Computed values

[PET-OMAD-S+D3(BJ) (machine-learned potential)] orthorhombic SnCsCl3 (space group Pnma): B0 = 21 GPa
[HSE06] Sc3Pt2In (space group P4/mmm): B0 = 103 GPa
[PET-OMAD-S (machine-learned potential)] ZrSnTaSe4Te2 (space group Cm): B0 = 23 GPa
[PET-OMAD-S (machine-learned potential)] orthorhombic BiLi3Te4 (space group Cmmm): B0 = 38 GPa
[PBEsol] ScZn2 (space group P6/mmm): B0 = 87 GPa
[Stillinger-Weber (force field)] Zn4Se2STe (space group Pm): B0 = 80 GPa
[r2SCAN] tetragonal Be2SrPAs (space group I4mm): B0 = 70 GPa
[MACE-MPA-0 (machine-learned potential)] LaPt2Zn2 (space group P4/mmm): B0 = 96 GPa
[HSE03+SOC] rhombohedral InMgCaNaBr6 (space group R3): B0 = 23 GPa
[r2SCAN] rhombohedral Pb5Sn2Si (space group R3m): B0 = 35 GPa
[PBEsol] monoclinic Y6Sb3TeSe2 (space group C2/m): B0 = 72 GPa
[rVV10] Sn4S6TeSe (space group Pm): B0 = 33 GPa